Compound  Case  Functional  Remark  Result
Y,Ti-codoped m-Hf0.5Zr0.5O2 (P21/c), 6.25% Y and 3.12% Ti per cation site, compensating V_O on 1.56% of O sites  fully relaxed Zr15Hf14Y2TiO63 supercell, one special quasi-random structure  DFT (PBEsol)  -  mean static permittivity (at fixed strain) 19.5; lowest principal static permittivity (at fixed strain) 16.7; middle principal static permittivity (at fixed strain) 20.0; highest principal static permittivity (at fixed strain) 21.8
TiO2 in its rutile form  (110) film strained 25% of the way to the lattice of RuO2, space group Cmmm, the ideal rutile cell's axes a ≤ b, single domain at 0 K and fixed strain  DFT-LDA  the same calculation in r2SCAN+rVV10 missed its lab check; functionals disagree on whether it's polar; undoped rutile TiO2 comes out much too soft  mean static permittivity 372; static permittivity normal to the film 275; static permittivity along a 243; static permittivity along b 243; static permittivity along c 630
monoclinic (P21/c) Hf0.5Zr0.5O2 with Lu on 6.25% of the cation sites and compensating vacancies on 1.56% of the O sites  clamped to the polar phase's (111) plane at 0% biaxial strain, in its own lowest orientation, one quasi-random Hf15Zr15Lu2O63 cell  DFT-LDA  not checked against measurements; the monoclinic phase is strongly distorted  mean static permittivity (at fixed strain) 24.9; static permittivity normal to the film (at fixed strain, with its long axis at about 55° to the film's normal, its twofold axis at about 55° to the film's normal and the normal within its acute angle) 23.0; mean optical permittivity 5.08; lowest principal static permittivity (at fixed strain) 17.2; middle principal static permittivity (at fixed strain) 23.8; highest principal static permittivity (at fixed strain) 33.8
TiO2/SiO2 superlattice (rutile phase, (110) stacking)  3 and 1 cation planes in turn, stress-free, space group Pmma, the ideal rutile cell's axes a ≤ b, single domain at 0 K and fixed strain  r2SCAN+rVV10 with PBEsol's Born charges and ε∞  this method missed its lab check; functionals give different space groups; undoped rutile TiO2 comes out much too soft  mean static permittivity 99.4; static permittivity normal to the layers 43.4; static permittivity along a 56.3; static permittivity along b 56.3; static permittivity along c 186